Computed values

With PBEsol on rescaled r²SCAN geometries (VASP), we obtain for Zn on Ga's site at the coherent twin boundary on (111) in GaAs (gallium monoarsenide) (F-43m) (rotation-type twin, total supercell charge -1) (remark: not checked against measurements; uncertain by about 0.005 eV from the potential step across the fault) a dopant segregation energy at the site closest to the fault plane, taken from the side of the polar fault with the lower dopant energy, negative values meaning segregation is favored of 0.008 eV and a dopant segregation energy at the most favorable site near the fault, taken from the side of the polar fault with the lower dopant energy, negative values meaning segregation is favored of 0.000 eV. Calculations on Sc on Al's site at the intrinsic stacking fault on (111) in AlAs (aluminium arsenide) (F-43m) (in the q = 0 charge state) with PBEsol on r²SCAN geometries (remark: not checked against measurements) yield an E_seg at the site nearest the fault plane, negative for binding of -0.074 eV.